SCAN gives HgZn3Te4 in P-43m (remark: doubtful: it includes the strain energy of another functional's geometry) a HgTe–ZnTe mixing energy (F-43m endmembers as reference) of 8.998 meV atom⁻¹.